Computed values

We ran MACE-MPA-0 (machine-learned potential) on Eu3Pd4In4 (space group I-43m) (remark: without LO-TO splitting) and found that its highest Γ-point phonon frequency is 222 1/cm.
When Ge3Si (space group P3m1) is calculated with PET-OMat-S (machine-learned potential) (remark: without LO-TO splitting), the highest Γ-point phonon frequency is 380 1/cm.
We ran PBE+D3(BJ) on Janus SnSSe (space group P3m1) (at a pressure of 1 GPa) (remark: without LO-TO splitting) and found that its highest Γ-point phonon frequency is 308 1/cm.
When the strontium cadmium arsenide SrCd2As2 (space group P-3m1) is calculated with SevenNet-l3i5 (machine-learned potential) (remark: without LO-TO splitting), the highest Γ-point phonon frequency is 145 1/cm.
We ran PBEsol on beta-tin nitride (space group P63/m) (remark: without LO-TO splitting) and found that its highest Γ-point phonon frequency is 761 1/cm.
We ran MACE-MPA-0 (machine-learned potential) on TiIrO4 (space group Pmmm) (remark: without LO-TO splitting) and found that its highest Γ-point phonon frequency is 690 1/cm.
When the magnesium zinc tin oxide MgZnSn2O6 (space group R3) is calculated with PBEsol (remark: without LO-TO splitting), the highest Γ-point phonon frequency is 610 1/cm.
When the scandium indium nitride Sc4In3N7 (space group C2/m) is calculated with PBEsol (remark: without LO-TO splitting), the highest Γ-point phonon frequency is 603 1/cm.